Computed values

At the LAK on r2SCAN geometries level, an H atom (neighbours Zn at 1.69 Å (which has 3 O), Zn at 1.72 Å (3 O), In at 2.34 Å (2 O); nearest O at 2.57 and 2.81 Å) at an O vacancy holding one H (charge -1; as H on metal; the missing O was bonded to 2 In and 2 Zn; nearest metals Zn at 1.7 Å, Zn at 1.9 Å, In at 2.7 Å, In at 2.7 Å and Ga at 3.2 Å) in InGaZnO4 (amorphous, quench rate = 270 K/ps) (remark: such values missed their lab check, which had only other elements; a learned potential made the glass; metals trap two of the electrons, and in HSE06 such forms are almost never as stable as charge +1; includes a lasting rearrangement of the glass) shows a quadrupole coupling C_Q of ²H of 0.051 MHz and a field-gradient asymmetry η of 0.61.